Calculated properties

crystal & theory & unit cell dimension a [Å] & unit-cell parameter b [Å] & c [Å] & unit-cell angle β [°] \\
\hline
potassium blue bronze (K₃Mo₁₀O₃₀) & DFT-LDA & 17.780 & 7.481 & 9.675 & 117.04 \\